compound  case  method  remark  nuclear quadrupole coupling constant C_Q of ¹⁷O [MHz]
amorphous InGaZnO4  O atom (bonded to 1 In and 2 Ga; 2.61 Å from the defect) at an O vacancy holding one H (charge +1; as H on metal; the missing O was bonded to 2 In, 1 Ga and 1 Zn; nearest metals In at 2.0 Å, Zn at 2.1 Å, Ga at 2.2 Å, In at 2.8 Å and Zn at 3.2 Å)  LAK on r²SCAN geometries  such values missed their lab check; a learned potential made the glass  6.01